DFT results

Si(001)-2×1 with H termination, reaction Ga(CH3)3(g) + H* → Ga(CH3)2* + CH4(g) (exchange with a surface group; the two bonds swap partners) at a surface Si atom, 2.36 nm² cell by transition-state theory on r2SCAN+rVV10 (remark: not checked against measurements) -> log10 of the rate constant (s⁻¹) for reaction from the adsorbed state at 800 °C 7.1, log10 of the rate constant (s⁻¹) for reaction from the adsorbed state at 1000 °C 7.9
OH-terminated α-cristobalite SiO₂(101), 4.9 single SiOH/nm², reaction O-Hf(C5H5)(NMe2)2* → O-Hf(C5H5)(NMeCH2)* + HNMe2 (hydrogen transfer between ligands; following O-H* + HfCp(NMe2)3 → O-Hf(C5H5)(NMe2)2* + HNMe2; the grafted Hf is bonded to one O of the surface), 1.63 nm² cell by transition-state theory on rev-vdW-DF2//r2SCAN+rVV10 (remark: not checked against measurements) -> log10 of the rate coefficient for crossing the barrier, in s⁻¹, at 100 °C -5.5, log10 of the rate coefficient for crossing the barrier, in s⁻¹, at 200 °C -1.6, log10 of the rate coefficient for crossing the barrier, in s⁻¹, at 300 °C 0.9, log10 of the rate coefficient for crossing the barrier, in s⁻¹, at 400 °C 2.7
H-covered Si(110) surface, apart from the reacting sites, reaction I* + H* → HI(g) (recombinative desorption) at two bonded surface atoms (Ge-I and Ge-H), 1.25 nm² cell by transition-state theory on RPBE//r2SCAN+rVV10 (remark: r2SCAN+rVV10 missed its lab check on barriers; the products lie above the transition state) -> log10 of the rate coefficient for crossing the barrier, in s⁻¹, at 400 °C 0.7, log10 of the rate coefficient for crossing the barrier, in s⁻¹, at 600 °C 3.7, log10 of the rate coefficient for crossing the barrier, in s⁻¹, at 800 °C 5.5, log10 of the rate coefficient for crossing the barrier, in s⁻¹, at 1000 °C 6.8